DFT results

Task: estimate the PET-OMAD-S (machine-learned potential) result for the Ag_Ge defect (site 4 of 4) in Ge4SSe3 [P2_1] (1 in every 16 substituted) (remark: doubtful: it includes the strain energy of another functional's geometry).
Answer: substitution energy 0.69 eV

Q: What does DFT-PBEsol give for the Ag_Mn defect (next to 1 Fe, 8 Ni and 3 Pt) in Mn3FePt2Ni6 [Pmm2] (1 in every 6 substituted)?
A: The density of states within about 0.4 eV of the Fermi level is 1.121 states/eV per atom, the spin polarisation near the Fermi level is 7.39 %, the net spin moment of the cell is 28.71 μB and the largest spin moment on one atom is 3.253 μB.